First-principles data

1. aluminum nitride (AlN) (P6_3mc), ordered alloy formed by replacing 1 out of every 2 Al atoms with Y, wurtzite structure, neutral AlYN2 cell of symmetry P3m1, Y fills whole (0001) planes, in tension along [0001], other stresses relaxed: r2SCAN bond distance r_Y–N (bond with the largest elongation, ε_tensile = 0%) 2.345 Å, bond distance r_Y–N (bond with the largest elongation, ε_tensile = 1%) 2.353 Å, bond distance r_Y–N (bond with the largest elongation, ε_tensile = 2.5%) 2.367 Å, bond distance r_Y–N (bond with the largest elongation, ε_tensile = 5%) 2.398 Å, bond distance r_Y–N (bond with the largest elongation, ε_tensile = 7.5%) 2.440 Å, bond distance r_Y–N (bond with the largest elongation, ε_tensile = 10%) 2.496 Å